Q: What does r²SCAN give for Pb2OClF [Cmme]?
A: The magnetic moment per atom is 0.0 Bohr magnetons per atom.

Q: What does r²SCAN give for NaLi4CuN2 [Immm]?
A: The magnetic moment per atom is 0.0 Bohr magnetons per atom.

Task: estimate the r2SCAN+rVV10 result for TlZnMoO4(OH) [No. 144].
Answer: magnetic moment per atom 0.0 Bohr magnetons per atom

Q: What does r²SCAN give for CdTl2In [Fm-3m]?
A: The magnetic moment per atom is 0.0 Bohr magnetons per atom.

Q: What does r²SCAN give for NaSr2SbO [No. 123]?
A: The magnetic moment per atom is 0.0 Bohr magnetons per atom.

Q: What does r²SCAN give for K3AuGe4 [No. 59]?
A: The magnetic moment per atom is 0.0 Bohr magnetons per atom.

Task: estimate the r²SCAN result for MgVO(PO4)F2 [No. 41].
Answer: magnetic moment per atom 0.0 Bohr magnetons per atom

Q: What does r2SCAN+rVV10 give for Bi2Te5O13 [No. 2]?
A: The magnetic moment per atom is 0.0 Bohr magnetons per atom.

Task: estimate the r²SCAN result for LiPN2 [I-42d].
Answer: magnetic moment per atom 0.0 Bohr magnetons per atom

Task: estimate the optB86b-vdW result for RuOsO2Br4 [C2/m].
Answer: magnetic moment per atom 0.0 Bohr magnetons per atom

Q: What does r²SCAN give for PbLaBS4 [P21]?
A: The magnetic moment per atom is 0.0 Bohr magnetons per atom.

Q: What does r2SCAN+rVV10 give for In3I2Cl [Cmcm]?
A: The magnetic moment per atom is 0.0 Bohr magnetons per atom.

Q: What does r²SCAN give for Sr4NiHg [No. 216]?
A: The magnetic moment per atom is 0.1 Bohr magnetons per atom.

Task: estimate the r²SCAN result for LiMgIn2 [No. 119].
Answer: magnetic moment per atom 0.0 Bohr magnetons per atom

Task: estimate the r²SCAN result for HgTl2Sb [No. 129].
Answer: magnetic moment per atom 0.0 Bohr magnetons per atom

Task: estimate the r²SCAN result for AuAl [No. 198].
Answer: magnetic moment per atom 0.0 Bohr magnetons per atom

Q: What does r²SCAN give for ScAlSi [No. 63]?
A: The magnetic moment per atom is 0.0 Bohr magnetons per atom.

Q: What does r²SCAN give for Ca5ZnTi6O18 [No. 143]?
A: The magnetic moment per atom is 0.0 Bohr magnetons per atom.

Task: estimate the r²SCAN result for Th2AsS [No. 166].
Answer: magnetic moment per atom 0.0 Bohr magnetons per atom

Q: What does PBEsol give for Li2CaSi3 [No. 63]?
A: The magnetic moment per atom is 0.0 Bohr magnetons per atom.

Task: estimate the r²SCAN result for Y2Ir [No. 57].
Answer: magnetic moment per atom 0.0 Bohr magnetons per atom

Task: estimate the r²SCAN result for MgF [No. 129].
Answer: magnetic moment per atom 0.0 Bohr magnetons per atom

Task: estimate the r²SCAN result for PbPtO3 [No. 227].
Answer: magnetic moment per atom 0.0 Bohr magnetons per atom

Q: What does r²SCAN give for NaLi2(BF4)3 [Cmcm]?
A: The magnetic moment per atom is 0.0 Bohr magnetons per atom.